First-principles data

1. gas-phase reaction ZrCp2Me2 + HF → ZrCpMe2F + CpH: r2SCAN-D4//PBE0-D3(BJ) (remark: not checked against measurements) enthalpy change of the reaction at 298 K -21.2 kJ/mol
2. RuO₄ + N₂H₄ → RuO₃(NH₂NH)(OH) (addition, gas phase): PBE0-D3(BJ)//ωB97X-D3(BJ) (remark: not checked against measurements; a species has a lower, rearranged form) ΔH of reaction at 298 K -4.9 kJ/mol
3. gas-phase reaction In(NEtMe) → InH + MeN=CHMe: r2SCAN-D4//PBE0-D3(BJ) (remark: not checked against measurements) enthalpy change of the reaction at 298 K 135.7 kJ/mol
4. the gas-phase reaction P(OtBu)3 → P(OH)(OtBu)2 + Me2C=CH2: CCSD(T)//PBE0-D3(BJ) (remark: not checked against measurements) enthalpy change of the reaction at 298 K 57.3 kJ/mol
5. gas-phase reaction Ir(Me-amd)(CO)2 → Ir(Me-amd)(CO) + CO, Me-amd: N,N'-dimethylacetamidinate: ωB97M(2)//PBE0-D3(BJ) (remark: not checked against measurements) molar reaction enthalpy at 298 K 280.7 kJ/mol
6. gas-phase reaction CH3NHCN → CH3NCN + H: r2SCAN-D4//PBE0-D3(BJ) (remark: not checked against measurements) molar reaction enthalpy at 298 K 348.2 kJ/mol
7. gas-phase ligand exchange Rh(C2H4)2(acac) + AlH3 → RhH(C2H4)2 + AlH2(acac), acac: acetylacetonate: r2SCAN-D4//ωB97X-D3(BJ) (remark: not checked against measurements) ΔH of reaction at 298 K -125.9 kJ/mol
8. gas-phase reaction Zr(MeCp)2Me(OMe) → Zr(MeCp)2HMe + HCHO: CCSD(T)//PBE0-D3(BJ) (remark: not checked against measurements) enthalpy change of the reaction at 298 K 233.8 kJ/mol
9. protolytic elimination of HCl from SiHCl₃ + CH₃OH to form SiHCl₂OCH₃ in the gas phase: r2SCAN-D4//ωB97X-D3(BJ) ΔH of reaction at 298 K -26.2 kJ/mol
10. gas-phase oxidative addition of SiH₂Cl₂ to RhCl(PF₃)₂ to form RhH(SiHCl₂)Cl(PF₃)₂: PBE0-D3(BJ)//ωB97X-D3(BJ) (remark: the same calculation in ωB97M-V missed its lab check on transition metals' reaction enthalpies) ΔH of reaction at 298 K -102.5 kJ/mol
11. gas-phase reaction GaH2(nPr) → GaH + C3H8: PBE0-D3(BJ) (remark: not checked against measurements) enthalpy change of the reaction at 298 K 48.4 kJ/mol, ΔS(298 K, 1 bar) for the reaction 123 J/(mol K)
12. gas-phase reaction cyclo[CH(SiH3)CHCHCHCH] → CpH + SiH2: r2SCAN+rVV10//PBE0-D3(BJ) (remark: not checked against measurements) molar reaction enthalpy at 298 K 265.5 kJ/mol
13. gas-phase reaction MoF4 + SiH4 → MoHF3 + SiH3F: ωB97M-V//PBE0-D3(BJ) (remark: not checked against measurements) enthalpy change of the reaction at 298 K -47.6 kJ/mol, reaction free energy at 298 K and 1 bar -51 kJ/mol, reaction free energy at 500 K and 1 bar -55 kJ/mol, reaction free energy at 700 K and 1 bar -60 kJ/mol
14. gas-phase reaction SiF(CH3)3 → Si(CH2)(CH3)2 + HF: rev-vdW-DF2//PBE0-D3(BJ) (remark: not checked against measurements) molar reaction enthalpy at 298 K 347.1 kJ/mol
15. gas-phase reaction AsH2(NHtBu) → AsH2(NH2) + Me2C=CH2: CCSD(T)//PBE0-D3(BJ) (remark: not checked against measurements) enthalpy change of the reaction at 298 K 69.2 kJ/mol
16. the gas-phase reaction CH3CH2C(O)CHCHCCH → CHCCHCHCO + C2H5: RPBE//PBE0-D3(BJ) molar reaction enthalpy at 298 K 256.1 kJ/mol
17. the gas-phase protolysis SiH2Cl2 + HCl → SiHCl3 + H2: PBE0-D3(BJ)//ωB97X-D3(BJ) ΔH of reaction at 298 K -80.9 kJ/mol
18. the gas-phase oxidative addition MoCl4 + H2O → MoH(OH)Cl4: PW6B95-D3(BJ)//ωB97X-D3(BJ) (remark: the same calculation in ωB97M-V missed its lab check on transition metals' reaction enthalpies) ΔH of reaction at 298 K 115.3 kJ/mol
19. gas-phase reaction Ru(C6H6)(tmm) → Ru(C6H6) + tmm, tmm: trimethylenemethane: rev-vdW-DF2//PBE0-D3(BJ) (remark: not checked against measurements; a species has a lower, rearranged form) molar reaction enthalpy at 298 K 518.0 kJ/mol
20. gas-phase reaction Ge(OtBu)2 → Ge(OH)(OtBu) + Me2C=CH2: PBE0-D3(BJ) (remark: not checked against measurements) enthalpy change of the reaction at 298 K 59.7 kJ/mol, ΔS(298 K, 1 bar) for the reaction 187 J/(mol K)
21. the gas-phase reaction cyclo[C(CH3)CH2CH2CH2CH] → MeCpH + H2, MeCpH: 1-methylcyclopentadiene: r2SCAN+rVV10//PBE0-D3(BJ) (remark: not checked against measurements) molar reaction enthalpy at 298 K 102.5 kJ/mol
22. gas-phase reaction Zr(N(CH3)2)3Cp → Zr(CH3NCH2)(N(CH3)2)Cp + HN(CH3)2: RPBE//PBE0-D3(BJ) (remark: not checked against measurements) molar reaction enthalpy at 298 K 142.2 kJ/mol
23. gas-phase protolysis MoH2Cp2 + HCOOH → MoH2(HCOO)Cp + CpH: r2SCAN-D4//ωB97X-D3(BJ) (remark: the same calculation in ωB97M-V missed its lab check on transition metals' reaction enthalpies; a ground state's spin is unsure) ΔH of reaction at 298 K 135.0 kJ/mol
24. gas-phase reaction InEt2(hmds) → InHEt(hmds) + C2H4, hmds: bis(trimethylsilyl)amido: CCSD(T)//PBE0-D3(BJ) (remark: not checked against measurements) enthalpy change of the reaction at 298 K 107.1 kJ/mol
25. the gas-phase oxidative addition Ir(acac)(CO) + SiH2Cl2 → IrH(SiHCl2)(acac)(CO), acac: acetylacetonate: r2SCAN-D4//ωB97X-D3(BJ) (remark: the same calculation in ωB97M-V missed its lab check on transition metals' reaction enthalpies) ΔH of reaction at 298 K -278.5 kJ/mol
26. gas-phase reaction MoH2Cp2 + Si(OH)(OSiH3)3 → MoH(OSi(OSiH3)3)Cp2 + H2, second reactant: a molecular model of a lone silanol; surface modeled: silica: PBE0-D3(BJ)//ωB97X-D3(BJ) (remark: not checked against measurements) ΔH of reaction at 298 K -9.8 kJ/mol
27. gas-phase reaction AlH2(CH3O) → AlH(CH3O) + H: optB88-vdW//PBE0-D3(BJ) (remark: not checked against measurements) molar reaction enthalpy at 298 K 342.8 kJ/mol
28. gas-phase reaction SiClI3 → SiClI + I2: r2SCAN+rVV10//PBE0-D3(BJ) (remark: not checked against measurements) molar reaction enthalpy at 298 K 291.9 kJ/mol
29. the gas-phase reaction RhBr3 + SiH4 → RhHBr2 + SiH3Br: PBE0-D3(BJ) (remark: not checked against measurements; a ground state's spin is unsure) enthalpy change of the reaction at 298 K -53.9 kJ/mol, ΔS(298 K, 1 bar) for the reaction 25 J/(mol K)
30. reaction NbBr₅(g) + SiH₃N(CH₃)₂(g) → Nb(N(CH₃)₂)Br₄(g) + SiH₃Br(g) (ligand exchange): r2SCAN-D4//ωB97X-D3(BJ) (remark: not checked against measurements) ΔH of reaction at 298 K -41.8 kJ/mol
31. the gas-phase reaction Zr(MeCp)(OtBu)3 → Zr(MeCp)(OH)(OtBu)2 + Me2C=CH2: ωB97M-V//PBE0-D3(BJ) (remark: not checked against measurements) enthalpy change of the reaction at 298 K 75.7 kJ/mol, reaction free energy at 298 K and 1 bar 22 kJ/mol, reaction free energy at 500 K and 1 bar -18 kJ/mol, reaction free energy at 700 K and 1 bar -58 kJ/mol
32. the gas-phase reaction Cu(iPr-amd) → Cu + iPr-amd, iPr-amd: N,N'-diisopropylacetamidinate: PBE0-D3(BJ) (remark: not checked against measurements) molar reaction enthalpy at 298 K 247.6 kJ/mol, reaction entropy change, ΔSr, at 298 K and 1 bar 133 J/(mol K)